Calculations on zirconium-site niobium in monoclinic zirconium(IV) oxide (P2_1/c, no. 14) (net spin 0 μB at charge +1 and 1 μB at charge 0) with r2SCAN (remark: the host also self-traps holes; such values missed their lab check) yield a PL FWHM (0 K, hole capture, initial charge 0) of 0.54 eV.
Calculations on aluminum-site germanium next to a missing oxygen atom in corundum (aluminum(III) oxide) (net spin 1 μB at charge -2 and 0 μB at charge -3) with DD-r2SCAN (remark: the same atoms are lower as another defect; a lower electronic state was found; such values missed their lab check) yield a PL FWHM (0 K, hole capture, initial charge -3) of 0.64 eV.
Calculations on Lu on Hf's site next to a vacancy of O in monoclinic HfO2 (P21/c) (on the O site with 3 Hf neighbours at a mean 2.08 Å, net spin 0 μB at charge -1 and 1 μB at charge -2) with HISS (remark: the pair isn't bound at some charges; the host also self-traps holes; such values missed their lab check) yield a PL FWHM (0 K, hole capture, initial charge -2) of 0.50 eV.
With DD-r2SCAN, we obtain for a missing oxygen atom next to a hydrogen interstitial in ordered Hf0.5Zr0.5O2 (Pc, no. 7) (on the O site with 2 Hf + 1 Zr neighbours at a mean 2.11 Å, net spin 1 μB at charge +2 and 0 μB at charge +1, in a metastable form at charge +1) (remark: one charge is never the lowest (negative U); the pair isn't bound at some charges; such values missed their lab check) a free-to-bound emission linewidth at 0 K (electron capture in charge state +2) of 0.45 eV.
With HISS, we obtain for silicon-site magnesium next to a carbon interstitial in 4H-carborundum (P6_3mc, no. 186) (on the quasi-cubic site of Si, net spin 1 μB at charge -1 and 0 μB at charge -2) (remark: such values missed their lab check) a PL FWHM (0 K, hole capture, initial charge -2) of 0.51 eV.
Calculations on aluminum-site germanium next to a missing nitrogen atom in wurtzite aluminium nitride (net spin 1 μB at charge -1 and 0 μB at charge -2, in a metastable form at charge -2) with r2SCAN (remark: one charge is never the lowest (negative U); a lower electronic state was found; such values missed their lab check) yield a PL FWHM (0 K, hole capture, initial charge -2) of 0.48 eV.
Calculations on a missing gallium atom next to a hydrogen interstitial in beta-gallium sesquioxide (on the Ga site with 4 O neighbours at a mean 1.84 Å, net spin 1 μB at charge -1 and 0 μB at charge -2, in a metastable form at charge -2) with HISS (remark: the host also self-traps holes; such values missed their lab check) yield a PL FWHM (0 K, hole capture, initial charge -2) of 0.60 eV.
With HISS, we obtain for P on N's site next to interstitial F in wurtzite GaN (P63mc) (net spin 1 μB at charge +2 and 0 μB at charge +1, in a metastable form at charge +1) (remark: it has rearranged away from the named sites; one charge is never the lowest (negative U); such values missed their lab check) a free-to-bound emission linewidth at 0 K (electron capture in charge state +2) of 0.35 eV and a PL FWHM (0 K, hole capture, initial charge +1) of 0.42 eV.
With HISS, we obtain for Cd on Si's site in diamond cubic Si (Fd-3m) (net spin 1 μB at charge -1 and 0 μB at charge -2) (remark: such values missed their lab check) a free-to-bound emission linewidth at 0 K (electron capture in charge state -1) of 0.15 eV and a PL FWHM (0 K, hole capture, initial charge -2) of 0.14 eV.
With DD-r2SCAN, we obtain for Mg on Si's site next to interstitial Li in alpha-quartz SiO2 (P3221) (net spin 2 μB at charge +1 and 1 μB at charge 0) (remark: the spin is unsure; such values missed their lab check) a free-to-bound emission linewidth at 0 K (electron capture in charge state +1) of 0.75 eV and a PL FWHM (0 K, hole capture, initial charge 0) of 0.73 eV.